Simulation summary

At the PBE0-D3(BJ) on r2SCAN+rVV10 geometries level, one N2 molecule in silicon-rich hydrogenated amorphous silicon nitride (SiN:H) with 13% H (modelled as Si52N56H16) (at one cell's bottleneck, in a ring of 6 Si and 3 N atoms, centred 1.44 Å from the nearest atom of the undisturbed glass, closest contact N to N 2.18 Å) (remark: not checked against measurements; the glass is a bond-switching model; for the intact gas, which may also react with the glass; the gas is partly an ion, which semilocal DFT favours) shows an ETS − E_gas for permeation (TS: highest point of the easiest path through the glass, gas: free-gas reference state) of 4.67 eV and a bottleneck energy of the easiest diffusion path through the glass, relative to the most stable site of 4.47 eV.
At the rev-vdW-DF2 level, the band of the Hf-O stretch of OH bonded to Hf (mixed with the bend of OH bonded to Hf; the 3rd highest in wavenumber of 3 such; 2 modes per cell) at the reacting site before the step Hf-O-H* + SiCl4 → Hf-O-SiCl3* + HCl (earlier: HfCl4 binds at O-H and loses Cl as HCl, then H2O replaces the grafted group's Cl with OH, releasing HCl (three times)) on (101) surface of α-cristobalite SiO₂ with 4.9 Q³ silanols/nm² (cell area 1.6 nm²) (remark: not checked against measurements) shows an out-of-plane IR intensity per cell of 6.2 km/mol.